Calculations on Cd$_4$HgS$_4$Se (11$\bar{2}$0) (#160) (4.2 Å thick) with HSE06 yield an ionization potential (IP) of 6.37 eV. With HSE06+D3, we obtain for a sheet of CaS$_2$O$_6$ (#146) (1 layer thick) an ionization potential (IP) of 9.30 eV. Calculations on Ba$_2$SbSnP (010) (#11) (9.2 Å thick) with LDA yield an ionization potential (IP) of 3.74 eV. With r²SCAN, we obtain for the (11-20) surface of Na6AsBi (P-6m2) (5.2 Å film) an ionization potential (IP) of 2.88 eV.